Calculated properties

19H-SiC, holes / r²SCAN with spin–orbit coupling / thermopower at room temperature for a doping level of 1e+18 cm⁻³ 614 uV/K / thermopower at room temperature for a doping level of 1e+19 cm⁻³ 416 uV/K / thermopower at room temperature for a doping level of 1e+20 cm⁻³ 225 uV/K / thermopower at room temperature for a doping level of 1e+21 cm⁻³ 72 uV/K